First-principles data

Task: estimate the r²SCAN result for Zr2Hf3C2N3 (R3m, No. 160).
Answer: density of electronic states g(E) within roughly 0.4 eV on either side of the Fermi level 0.239 states/eV per atom